Q: What does HISS give for antiperovskite Er3InN?
A: The net magnetic moment μ is 1.85 μ_B/atom.

Q: What does DFT (PBEsol) give for V2NbC2 (vanadium niobium carbide) (C2/c) (remark: without LO-TO splitting)?
A: The highest Γ-point phonon frequency is 728 cm-1.

Q: What does HSE06+D3 give for VPO5 (P4/nmm)?
A: The calculated smallest valence-to-conduction band gap at the same k-point is 3.389 eV.

Q: What does DFT (r2SCAN) give for Al3PSb2 (I-4m2) (pressurized to 6 GPa) (remark: doubtful: two programs disagree under PBEsol)?
A: The mean phonon thermal conductivity κph at a temperature of 300 K is 28.13 W/mK, the in-plane (⊥ c) lattice thermal conductivity at 300 K is 31.91 W/mK and the directionally averaged lattice thermal conductivity at 300 K without isotope scattering is 28.49 W/mK.

Task: estimate the PET-OMat-S (machine-learned potential) result for La2NiCuC (lanthanum nickel copper carbide) (P4/mmm).
Answer: ΔEf -0.22 eV per atom

Task: estimate the DFT (PBEsol) result for SrSnSSe (Pmm2).
Answer: ΔEf -1.28 eV per atom

Task: estimate the revM11 result for MnZn3Te4 (manganese zinc telluride) (P-42m) (-0.8% (110) biaxial strain).
Answer: net magnetic moment μ 0.00 μ_B/atom

Task: estimate the r²SCAN-L result for intermetallic PtAuZn (I4mm).
Answer: ΔEf -0.28 eV per atom

Task: estimate the r²SCAN+rVV10 result for MnZnSe2 (manganese zinc selenide) (P-4m2) (remark: not the ground state).
Answer: C33 20.30 GPa, C44 17.02 GPa, largest local spin magnetic moment μ_spin 4.403 Bohr magnetons and VRH Poisson's ratio 0.243

Q: What does MACE-MPA-0 (machine-learned potential) give for PbBeSnTe3 (Imm2) (remark: without LO-TO splitting)?
A: The highest Γ-point phonon frequency is 364 cm-1.

Task: estimate the DFT (PBEsol) result for MgNiP (magnesium nickel phosphide) (I4/mmm) (remark: without LO-TO splitting).
Answer: highest Γ-point phonon frequency 369 cm-1

Task: estimate the DFT (PBEsol) result for CdZnIn4O8 (cadmium zinc indium oxide) (R3m) (-0.8% (0001) biaxial strain).
Answer: ΔE vs. the undeformed cell 1.309 meV per atom and mean in-plane normal stress in the tension-positive convention -1.988 GPa

Q: What does bond-order (force field) give for ordered Cd0.4Zn0.6Te (I-4m2) (+3.6% shear deformation between [100] and [001])?
A: The ΔE vs. the undeformed cell is 3.397 meV per atom and the shear stress σs is 0.999 GPa.

Q: What does SCAN give for Ta2Zr2VN5 (tantalum zirconium vanadium nitride) (P-6m2) (keeping the Ta2Nb2VN5 lattice)?
A: The mean density of states in a window of roughly ±0.2 eV centred on EF is 0.362 states/eV per atom.

Q: What does rVV10 give for Li2TeBr6 (P-31m)?
A: The electron effective mass is 0.60 m_0.

Task: estimate the rev-vdW-DF2 result for LaCu2AsP (I4mm) (keeping the LaRu2AsP lattice).
Answer: mean density of states in a window of roughly ±0.2 eV centred on EF 0.357 states/eV per atom

Q: What does vdW-DF3-opt1 give for Ru2Pd4NiPtGe4 (I-42m)?
A: The mean density of states in a window of roughly ±0.4 eV centred on EF is 0.759 states/eV per atom.

Q: What does HISS give for TiGeO4 (I-4m2)?
A: The average volume per atom is 10.7 Å³/atom.

Task: estimate the DFT (PBEsol) result for Ga4N2AsSb (Pmm2).
Answer: frequency of the lowest Γ-point optical mode (negative values denote imaginary frequencies) -86.85 cm-1

Task: estimate the r²SCAN+D3(BJ) result for InBrCl2 (P1).
Answer: maximum phonon frequency at Γ (simulation cell) 277.2 cm-1 and ΔE_mix vs. C2/m InCl3 and C2/m InBr3 2.496 meV per atom

Q: What does DFT (PBEsol) give for La2SbSe (P4/mmm)?
A: The average volume per atom is 30.6 Å³/atom.

Task: estimate the RS-DDH result for ZrS2 (zirconium sulfide) (P6_3mc) (-1.5% (0001) biaxial strain).
Answer: calculated smallest valence-to-conduction band gap at the same k-point 2.357 eV

Q: What does DFT (r2SCAN) give for KNaCs2Se2 (potassium sodium cesium selenide) (P4mm)?
A: The calculated smallest valence-to-conduction band gap at the same k-point is 1.994 eV.

Q: What does DFT (r2SCAN) give for La2YFe3Si6 (C2/m) (+2.25% shear strain between [100] and [010])?
A: The frequency of the lowest Γ-point optical mode (negative values denote imaginary frequencies) is 103.2 cm-1.